{"compound": "wurtzite GaN", "space_group": "P63mc", "system": "Ag on Ga's site, charge -1, spin 1/2, about C3v symmetry, nucleus: Ga with 4 N at 1.88 to 1.96 Å, 3.87 Å from the atom with the most spin, mean of 6 alike", "method": "DD-PBE0 on HSE06 geometries", "⁶⁹Ga nuclear quadrupole coupling eQV_zz/h [MHz]": -18.1, "∫(ρ↑ − ρ↓) dV over the atom's Voronoi cell [electrons]": -0.001}
{"compound": "beta-Ga2O3", "space_group": "C2/m, monoclinic", "system": "substitutional F on the O site complexed with substitutional Fe on the Ga site, charge +1, spin 5/2, on the O site with 3 Ga at a mean 1.91 Å and the Ga site with 6 O at a mean 2.00 Å, about C1 symmetry, nucleus: Ga with 4 O at 1.83 to 1.86 Å, 3.35 Å from the atom with the most spin", "method": "r2SCAN on HSE06 geometries", "⁶⁹Ga nuclear quadrupole coupling eQV_zz/h [MHz]": 15.1, "∫(ρ↑ − ρ↓) dV over the atom's Voronoi cell [electrons]": 0.008}
{"compound": "alpha-Al2O3", "system": "substitutional Ga on the Al site complexed with an O self-interstitial, charge -1, spin 1/2, about C1 symmetry, nucleus: Ga with 6 O at 1.90 to 2.15 Å, part of the defect, 4.08 Å from the atom with the most spin", "method": "DFT-HSE06", "remark": "this charge is never the stable one", "⁶⁹Ga nuclear quadrupole coupling eQV_zz/h [MHz]": 24.4, "ηQ": 0.36, "∫(ρ↑ − ρ↓) dV over the atom's Voronoi cell [electrons]": 0.004, "s contribution to the site's PAW-sphere spin magnetisation [electrons]": -0.002, "integrated d spin density inside the atomic PAW sphere [electrons]": 0.004}
{"compound": "m-ZrO2", "system": "substitutional Ga on the Zr site complexed with an O vacancy, charge 0, spin 1/2, on the O site with 3 Zr at a mean 2.09 Å, about C1 symmetry, nucleus: Ga with 5 O at 1.91 to 2.10 Å, part of the defect, 4.29 Å from the atom with the most spin", "method": "PBEsol on HSE06 geometries", "remark": "this charge is never the stable one", "⁶⁹Ga nuclear quadrupole coupling eQV_zz/h [MHz]": 26.5, "∫(ρ↑ − ρ↓) dV over the atom's Voronoi cell [electrons]": 0.118}
{"compound": "HfZrO4", "space_group": "Pc, monoclinic", "system": "substitutional C on the O site complexed with substitutional Ga on the Hf site, polar orthorhombic phase, Hf and Zr in alternate (001) planes, charge 0, spin 1/2, on the O site with 2 Hf and 1 Zr at a mean 2.11 Å, about C1 symmetry, nucleus: Ga with 3 O at 1.83 to 1.97 Å and 1 C at 1.90 Å, part of the defect, 1.9 Å from the atom with the most spin", "method": "r2SCAN on HSE06 geometries", "remark": "this charge is never the stable one", "⁶⁹Ga nuclear quadrupole coupling eQV_zz/h [MHz]": -73.1, "∫(ρ↑ − ρ↓) dV over the atom's Voronoi cell [electrons]": 0.007}